Calculated properties

| Crystal | Space group | Case | Functional | Remark | Log10 of the equilibrium pairing constant (the pairs' concentration over the product of the lone atoms', all per host atom, in dilute solution at 100 °C) | Log10 of the equilibrium pairing constant (the pairs' concentration over the product of the lone atoms', all per host atom, in dilute solution at 400 °C) |
|---|---|---|---|---|---|---|
| hexagonal ruthenium metal (Ru) | P6_3/mmc, no. 194 | substitutional Al-P pair (both on Ru sites), 96-site supercell | RPBE on rescaled r2SCAN geometries | not checked against measurements; the interaction reaches far, so further shells and periodic images may matter; only an order of magnitude, with no vibrational entropy | 2.8 | 2.1 |
| orthorhombic nickel monosilicide (NiSi) | Pnma, no. 62 | As-F complex (substitutional As and off-center substitutional F on two Si sites), MnP type structure, 96-site supercell | PBEsol on rescaled r2SCAN geometries | not checked against measurements; may include binding to the vacancy beside F; the interaction reaches far, so further shells and periodic images may matter; only an order of magnitude, with no vibrational entropy | 4.6 | 2.9 |
| cubic aluminum (Al) | Fm-3m, no. 225 | Mn-F complex (substitutional Mn and off-center substitutional F on two Al sites), 108-site supercell | PBEsol on rescaled r2SCAN geometries | not checked against measurements; may include binding to the vacancy beside F; may not be converged with the k-mesh; only an order of magnitude, with no vibrational entropy | 1.9 | 1.5 |
| cubic copper (Cu) | Fm-3m, no. 225 | substitutional Al-Mo pair (both on Cu sites), 108-site supercell | RPBE on rescaled r2SCAN geometries | not checked against measurements; may not be converged with the k-mesh; only an order of magnitude, with no vibrational entropy | 3.1 | 2.4 |